Computed values

- Ge<sub>4</sub>Si<sub>3</sub> (Cm), In incorporated on the Ge sublattice (site 6 of 8), 1 out of 24: r2SCAN meta-GGA (remark: doubtful) substitution energy 0.80 eV